Computed values

Crystal & Case & Method & Remark & Result \\
\hline
polar orthorhombic (Pca21) HfO$_2$ with Ti on 12.5% of the cation sites & (111) film at 0% biaxial strain, one quasi-random Hf28Ti4O64 cell & r2SCAN+rVV10 & - & density 9.914 g/cm³; effective polar phonon frequency 292 cm-1 \\
Ag at the (10$\bar{1}$2)[1$\bar{2}$10] symmetric tilt grain boundary in hcp Ru & substituting for Ru, 5.84 solute atoms per nm² & PBEsol + Landauer transport & the same calculation in r2SCAN missed its lab check on pure metals' clean boundaries; may not be converged & specific resistance added to the clean boundary's 0.316 fΩ m²; specific resistance 0.860 fΩ m²; mean electron reflection probability 59.8 %; Landauer conductance per area 0.6958 ×10¹⁵ S/m² \\
gas-phase dissociative electron attachment e⁻ + Si(vinyl)Cl → SiCl⁻ + C2H3 & - & B2GP-PLYP-D3(BJ)//ωB97X-D3(BJ) & not checked against measurements & thermochemical threshold energy at 0 K 2.43 eV \\
amorphous SiO2 with 4.1 OH per nm² & FC6H4NH2 adsorbed, 1.45 nm² cell & ωB97M-V//r2SCAN+rVV10 & not checked against measurements; one patch of a glass that a learned potential made; the slab has a lower form & molecular adsorption energy (negative if bound) -1.15 eV \\